With HSE06, on the structure from r2SCAN+U, we obtain for BaMo$_{2}$P$_{3}$O$_{12}$ (Cc) an optical permittivity ε$_{opt}$ of 3.31.
Calculations on BaCa2UN4 (Fmm2) with r2SCAN meta-GGA yield an elastic shear modulus of 32 GPa and a tensile modulus of 86 GPa.
Calculations on a (310)-oriented In$_{3}$Tm$_{2}$ surface (P4/m) with r2SCAN meta-GGA yield a workfunction of 3.62 eV.
Calculations on a (151)-oriented Cd$_{4}$BaGe$_{2}$ surface (Cmmm) with r2SCAN meta-GGA yield a surface energy per unit area of 0.60 J/m2.
Calculations on Li4CuGa3 (R3m) (spin-orbit: if heavy) with r2SCAN meta-GGA yield an electrical resistivity due to phonon scattering at 300 K in the direction of highest conductivity (r²SCAN plus any spin-orbit coupling correction) of 9.13 uOhm cm, a resistivity along the most resistive direction divided by that along the least resistive (r²SCAN, any spin-orbit correction included) of 1.06, an electrical resistivity due to phonon scattering at 77 K in the Ziman approximation, using r2SCAN with any correction for spin-orbit interaction of 1.32 uOhm cm, a temperature coefficient of the phonon-limited resistivity at 300 K (r2SCAN, with any spin-orbit correction) of 0.380 % per K, a Drude momentum relaxation time of electrons at 300 K in r2SCAN, with any spin-orbit coupling correction included of 12.3 fs and a plasma frequency (r2SCAN, with any SOC correction) of 6.53 eV.
Calculations on BeCu$_{2}$GeSe$_{4}$ (I$\bar{4}$) with HSE06 hybrid DFT yield a volume per atom of 20.4 Å³/atom.
With HSE06 hybrid DFT, we obtain for HfLa$_{2}$O$_{5}$ (Pnma) a calculated electronic band gap of 5.59 eV.
With r2SCAN meta-GGA, we obtain for Hf$_{2}$ScSb (P4$_{2}$/mmc) a volume per atom of 21.7 Å³/atom.
Calculations on ScTeBr (Pmmn) with HSE06 hybrid DFT yield a calculated electronic band gap of 1.36 eV.
Calculations on Al$_{2}$ZnMg (Cmcm) with r2SCAN meta-GGA yield an elastic shear modulus of 26 GPa and a tensile modulus of 70 GPa.
Calculations on a (0001)-oriented BiGeTe$_{3}$ surface (R$\bar{3}$) with r2SCAN+rVV10 yield an IP of 5.24 eV.
With HSE06 hybrid DFT, we obtain for TiSrTeO$_{6}$ (P312) a calculated smallest direct gap of 4.49 eV.